Computed values

With DFT-PBE, we obtain for Hf2ZrTiO8 (C2/m) (-2.25% biaxial strain in the (001) plane, other dimensions held) an average nearest-neighbor distance ⟨d<sub>NN</sub>⟩ of 1.998 Å, a shortest bond length from Hf to its first coordination sphere of 2.038 Å and a longest center-to-vertex distance in the Hf coordination polyhedron of 2.073 Å.
With DFT-PBEsol, we obtain for tetragonal HfO<sub>6</sub>Pb<sub>2</sub>Zr (I4mm) (at 5 GPa) an effective mass of electrons of 0.31 mₑ.
Calculations on a sheet of ReMoS2Se2 (+1.5% biaxial strain in its plane) with DFT (LDA) (remark: doubtful) yield a vacuum work function of 4.42 eV.
Calculations on triclinic GeMg<sub>4</sub>O<sub>12</sub>Si<sub>2</sub>Sn (P1) (biaxially strained by -1% in the (100) plane) with SevenNet-l3i5 (machine-learned potential) yield an average volume per atom of 12.2 Å³/atom.
With DFT (r2SCAN), we obtain for SnSi7C8 (P3m1) (-1.2% biaxial strain in the (0001) plane) an effective mass of electrons of 0.39 mₑ.
Calculations on ScInO3 (R32) with DFT-PBEsol yield an effective mass of electrons of 0.35 mₑ.
Calculations on trigonal AlAs<sub>3</sub>In<sub>2</sub> (P3m1) with PBE+D3(BJ) yield a G<sub>VRH</sub> of 29.57 GPa, a Hill-averaged Young's modulus of 75.97 GPa, a C<sub>11</sub> of 103.7 GPa, a C<sub>12</sub> of 38.82 GPa, a C<sub>13</sub> of 32.64 GPa and a C<sub>33</sub> of 113.5 GPa.
With DFT-PBEsol, we obtain for orthorhombic PbSe<sub>2</sub>Sn (Pmmm) (with the lattice vectors of PbSnS<sub>2</sub>) a G<sub>VRH</sub> of 36.44 GPa, a Hill-averaged Young's modulus of 95.16 GPa, a Poisson's ratio (Hill) of 0.306, a speed of sound (longitudinal, polycrystalline) of 4.017 km s⁻¹, a transverse wave speed c<sub>T</sub> in a polycrystalline solid of 2.125 km s⁻¹ and a Debye temperature Θ<sub>D</sub> from the average sound velocity of 242.2 K.